α-cristobalite SiO2(101) surface with 4.9 single silanol groups per nm², band of the bend of OH bonded to Hf and Si (one mode per cell) at the reacting site before the step O-HfCl3* + H2 → O-HfHCl2* + HCl (earlier: HfCl4 binds at O-H and loses Cl as HCl), cell area 1.6 nm² by r²SCAN+rVV10 (remark: not checked against measurements) -> infrared intensity (per cell, field normal to the surface) 120 km/mol